At the PBEsol ΔSCF on r²SCAN+rVV10 geometries level, a C atom (in C10H8Ru; bonded to H, 2 C and Ru; C-C 1.42 to 1.43 Å, C-Ru 2.18 Å; one of 4 alike) of reacted RuCp2 (split into C10H8Ru (on Ir) and 2 × H (on Ir)) on pristine Ir(111) (coverage 0.98 per nm²) (remark: its lab check passed, but had no case like this; other products may be lower; a charge-transfer final state, so the main line may lie higher) shows an EB(C 1s) (EF = 0, calibrated to one experimental line) of 285.19 eV.
According to rev-vdW-DF2, the reaction Ru(Me-amd)2* + H* → Ru(Me-amd)* + HMe-amd* on Ru(0001) (HMe-amd: N,N'-dimethylacetamidine, Me-amd: N,N'-dimethylacetamidinate) (remark: this method missed its lab check; the path may rise further; a much lower path may exist; only an estimate, as no saddle converged) has a barrier height from the separately adsorbed reactants of 1.43 eV.
At the LAK with a full core hole on r²SCAN geometries level, an O atom (neighbours Ga at 1.86 Å (which has 5 O), Zn at 2.13 Å (5 O), In at 2.23 Å (6 O), In at 2.34 Å (6 O)) in amorphous-phase InGaZnO4 (defect-free, quenched sample 6, 1 eV broadening, energy scale calibrated to ZnO's measured peak) (remark: not checked against measurements; a learned potential made the glass) shows an O K-edge absorption cross section at the 1st of 3 peaks of 1.29 Mb, a σ_abs at O K-edge peak 2 of 3 of 0.51 Mb and an O K-edge XANES intensity at the top of peak 3 of 3 (as a cross section) of 0.46 Mb.
According to transition-state theory on r²SCAN+rVV10, one HCl molecule in amorphous Si28B6P4O75 (BPSG, 3 B : 2 P : 14 Si) (at one cell's bottleneck, in a ring of 5 Si, 1 B, 1 P and 7 O atoms, centred 2.22 Å from the nearest atom of the undisturbed glass, closest contact H to O 2.19 Å) (remark: not checked against measurements; the glass is a bond-switching model; for the intact gas, which may also react with the glass; uncertain by an order of magnitude or more; a real film may be far more permeable) has a log10 P at 200 °C for that cell (dilute-gas permeability P in mol/(m·s·Pa)) of -25.9, a log10 P at 400 °C for that cell (dilute-gas permeability P in mol/(m·s·Pa)) of -22.7 and a log10 P at 900 °C for that cell (dilute-gas permeability P in mol/(m·s·Pa)) of -19.4.
At the HISS level, substitutional F at the O site in a-InGaZnO with In:Ga:Zn = 4:2:3 (at an O site originally bonded to In at 2.05 Å, In at 2.10 Å, In at 2.11 Å, Fermi level at the conduction band minimum, against ½F2 and ½O2) (remark: a learned potential made the glass; not checked against measurements; one site in one model) shows a ΔEf (charge +1) of -0.75 eV and a ΔEf (charge -1) of -0.02 eV.
According to optB88-vdW//rev-vdW-DF2, CH2CHCH on O/Mo(110) at an O precoverage of 9.1 atoms/nm² (1.75 nm² cell) (remark: the same calculation in rev-vdW-DF2 missed its lab check on clean surfaces; the clean surface's cell may differ in width) has a change in adsorption energy relative to the clean surface (positive = weaker binding) of 1.09 eV.
According to LDA on r²SCAN+rVV10 geometries, a substrate-free HfO2 film with a thickness of 3 cation layers, cut parallel to the (001) plane of the polar Pca21 crystal (polar axis c, bare) (remark: not checked against measurements) has a relative energy of the parent bulk polymorph, referenced to bulk monoclinic P21/c of 48.6 meV per cation.
According to r2SCAN, an O vacancy holding one H in amorphous In-Ga oxide (In:Ga = 3:1) (charge -1, with H bonded to Ga at 1.56 Å, In at 2.30 Å, and 2.67 Å from the nearest O) (remark: a learned potential made the glass; this method's wavenumbers just missed their lab check) has a highest harmonic vibrational frequency of H of 1876 cm⁻¹ and a QB(H) of -0.43 e.
According to r2SCAN, the MnP-type NiSi(010) / 7 N atoms per nm² / MnP-type NiSi(010) junction (listed from the bottom up, close-packed rows parallel) (remark: an idealized interface) has a Bader charge of interlayer N, averaged over atoms of -2.30 e, a minimum N-Si distance of 1.76 Å and a minimum N-Ni distance of 2.19 Å.
At the ωB97M-V//ωB97X-D3(BJ) level, the Cl⁻ + HfF2Cl⁺ ion-pair channel of gas-phase HfF2Cl2 under electron impact (remark: not checked against measurements) shows a reaction threshold energy from thermochemistry at 0 K of 9.64 eV.
According to PBEsol ΔSCF on r²SCAN+rVV10 geometries, a Co atom (bonded to N and 3 C) of gaseous tricarbonyl(nitrosyl)cobalt (Co(CO)3(NO)) (isolated molecule) (remark: less sure for a transition metal in a compound) has a core-level Co 2p3/2 binding-energy shift (relative to Co bonded to 7 C in gaseous CoCp(CO)2) of 1.26 eV.
According to r²SCAN with HSE06 band edges, an interstitial Zn atom (Zn_i) in ordered Sc0.125Al0.875N in Cm (an ordered alloy) (remark: a charge may not be stable; a lower state may be missing; not converged with the cell's size; the host's gap may be too narrow) has a (-2/-1) thermodynamic transition level above the valence band edge of 5.26 eV and a (-2/-1) thermodynamic transition level below the conduction band edge of 0.09 eV.
According to HSE06, free-standing 1T-HfSe2 monolayer with Hf at the Se site (remark: depends on the cell's size; the same atoms are lower as another defect; not checked against measurements) has a formation energy when neutral (from hcp Hf and solid Se) of 5.39 eV, a formation energy at q = 0 under hafnium-rich conditions of 3.06 eV and a formation energy at q = 0 under selenium-rich conditions of 10.04 eV.
At the r²SCAN+rVV10//rev-vdW-DF2 level, the reaction C2* → 2 C* on Ni-terminated δ-Ni2Si(100) (axes b < a < c) (remark: the same calculation in rev-vdW-DF2 missed its lab check; the surface itself rearranges) shows an activation barrier relative to the adsorbed reactant of 2.30 eV.
According to LDA, HfO2:Er (6.25 cat%) in the monoclinic P21/c phase with compensating V_O on 1.56% of sites (stress-free, one quasi-random Hf30Er2O63 cell) (remark: not checked against measurements) has an E − E_Pca2_1 of -39.4 meV per formula unit.
At the r²SCAN+rVV10 level, yttrium-doped Al0.83Sc0.17N, rocksalt phase, doping level 4.17% of cation sites (stress-free, one quasi-random Al38Sc8Y2N48 cell) (remark: not checked against measurements) shows a cell length a of 4.175 Å.